Computed values

* VCr5 (Cmmm), neutral Cr vacancy (next to 8 Cr), 24-atom cell, V-rich: MACE-MPA-0 (machine-learned potential) defect formation enthalpy ΔHf 3.29 eV
* Y3Au2Ga (P4/mmm), neutral Ga-on-Au antisite, 24-atom cell, from the pure elements: MACE-MPA-0 (machine-learned potential) defect formation enthalpy ΔHf 0.56 eV
* Hf1 Mg1 Pt1 Zn1 (F-43m), neutral Hf-on-Mg antisite defect, vs. pure elements, 32 atoms/cell: GGA-PBEsol defect formation enthalpy ΔHf 0.19 eV
* Al3 Ir1 Rh2 (P4/mmm), neutral Ir vacancy, vs. pure elements, 24 atoms/cell: MS-B86bl (remark: doubtful: it includes the strain energy of another functional's geometry) defect formation enthalpy ΔHf 2.07 eV
* Cu4 Ir1 Nb1 (F-43m), neutral Nb-on-Cu antisite defect, vs. pure elements, 24 atoms/cell: GGA-PBEsol defect formation enthalpy ΔHf 1.62 eV
* Hf1 Mg3 Zr12 (P4/mmm), neutral Zr vacancy (site 4 of 5), vs. pure elements, 32 atoms/cell: GGA-PBEsol defect formation enthalpy ΔHf 2.46 eV
* C6 Hf1 Nb2 Ti3 (C2/m), neutral Ti-on-Nb antisite defect, vs. pure elements, 36 atoms/cell: HSE06 hybrid DFT (remark: doubtful: it includes the strain energy of another functional's geometry) defect formation enthalpy ΔHf -0.51 eV
* HoCu2Si2 (I4/mmm), neutral Ho vacancy, 25-atom cell, from the pure elements: r2SCAN meta-GGA defect formation enthalpy ΔHf 4.61 eV
* Bi1 N2 S1 Ti4 (P-6m2), neutral Ti vacancy (site 2 of 2), vs. pure elements, 32 atoms/cell: DFT-LDA (remark: doubtful: it includes the strain energy of another functional's geometry) defect formation enthalpy ΔHf 2.38 eV
* NbAuAl (I4mm), neutral Au vacancy, 27-atom cell, from the pure elements: DFT-LDA (remark: doubtful: it includes the strain energy of another functional's geometry) defect formation enthalpy ΔHf 1.52 eV
* CsNa2Bi (Pmmn), neutral Cs vacancy, 32-atom cell, from the pure elements: GGA-PBEsol defect formation enthalpy ΔHf 1.77 eV
* As4 In6 N1 P1 (C2), neutral In vacancy (site 2 of 3), vs. pure elements, 36 atoms/cell: r2SCAN meta-GGA defect formation enthalpy ΔHf 3.84 eV
* Ge1 Hf1 Ti1 (I4/mmm), neutral Ge-on-Hf antisite defect, vs. pure elements, 30 atoms/cell: GGA-PBEsol defect formation enthalpy ΔHf 2.85 eV
* Ba3 O1 S2 (P-3m1), neutral S vacancy, vs. pure elements, 24 atoms/cell: r2SCAN meta-GGA defect formation enthalpy ΔHf 5.06 eV
* Ni13 V2 (P-1), neutral vanadium vacancy, Ni-rich environment, 30 atoms per supercell: GGA-PBEsol defect formation enthalpy ΔHf 2.01 eV
* In1 N2 Sc1 (Pmmm), neutral N vacancy (next to 2 In and 4 Sc), vs. pure elements, 24 atoms/cell: MACE-MPA-0 (machine-learned potential) defect formation enthalpy ΔHf 2.50 eV
* Ga2 In4 P3 Sb3 (P1), neutral In vacancy (site 4 of 4), vs. pure elements, 36 atoms/cell: SOGGA (remark: doubtful: it includes the strain energy of another functional's geometry) defect formation enthalpy ΔHf 1.45 eV
* ZrCrGe (P31m), neutral Zr-on-Cr antisite, 27-atom cell, from the pure elements: SOGGA (remark: doubtful: it includes the strain energy of another functional's geometry) defect formation enthalpy ΔHf -0.59 eV
* C3 Ge1 Si2 (Cm), neutral C vacancy (site 3 of 3), vs. pure elements, 54 atoms/cell: MACE-MPA-0+D3(BJ) (machine-learned potential) defect formation enthalpy ΔHf 0.72 eV
* Co7 Mn1 (P4/mmm), neutral Mn vacancy, Co-rich environment, 32 atoms per supercell: r2SCAN meta-GGA (remark: doubtful) defect formation enthalpy ΔHf 1.88 eV
* Ba1 F6 In1 V1 (P3m1), neutral interstitial He atom, vs. pure elements, 27 atoms/cell: GGA-PBEsol defect formation enthalpy ΔHf 0.80 eV
* Ti3MnRh2 (P4/mmm), neutral Mn vacancy, 24-atom cell, from the pure elements: GGA-PBEsol defect formation enthalpy ΔHf 1.88 eV
* Al4 As1 In4 P7 (Pm), neutral Al vacancy (site 4 of 4), vs. pure elements, 32 atoms/cell: DFT-LDA (remark: doubtful: it includes the strain energy of another functional's geometry) defect formation enthalpy ΔHf 4.62 eV
* B4P2AsSb (R3m), neutral Sb vacancy, 72-atom cell, from the pure elements: r2SCAN meta-GGA defect formation enthalpy ΔHf 2.90 eV
* As2 Ga7 P3 Sb2 (Cm), neutral P vacancy (site 2 of 3), vs. pure elements, 42 atoms/cell: GGA-PBEsol (remark: doubtful: it relaxed to a cell whose proportions differ from the given one's by over 8%) defect formation enthalpy ΔHf 1.91 eV
* La4Zn3Bi8 (Fmm2), neutral La interstitial, 30-atom cell, from the pure elements: GGA-PBEsol (remark: doubtful) defect formation enthalpy ΔHf 1.20 eV
* C5 Si7 (Pm), neutral Si vacancy (site 7 of 7), C-rich environment, 24 atoms per supercell: GGA-PBEsol defect formation enthalpy ΔHf 1.82 eV
* Cd1 Mg2 Te4 Zn1 (Amm2), neutral Cd-on-Zn antisite defect, vs. pure elements, 48 atoms/cell: HSE06 hybrid DFT defect formation enthalpy ΔHf -0.08 eV
* Fe7 Ir1 (I4/mmm), neutral Fe vacancy (site 3 of 3), Ir-rich environment, 32 atoms per supercell: GGA-PBEsol defect formation enthalpy ΔHf 2.20 eV
* Hf2 Ni9 Sn1 (P4/mmm), neutral Ni vacancy (site 1 of 4), vs. pure elements, 48 atoms/cell: SevenNet-0 (machine-learned potential) defect formation enthalpy ΔHf 0.78 eV
* Al1 B1 In2 Sb4 (P1), neutral In vacancy (site 1 of 2), vs. pure elements, 32 atoms/cell: N12 (remark: doubtful: it includes the strain energy of another functional's geometry) defect formation enthalpy ΔHf 1.17 eV
* K1 Se1 (P-62m), neutral Se vacancy (site 1 of 2), K-rich environment, 36 atoms per supercell: PET-OMat-S+D3(BJ) (machine-learned potential) defect formation enthalpy ΔHf -1.10 eV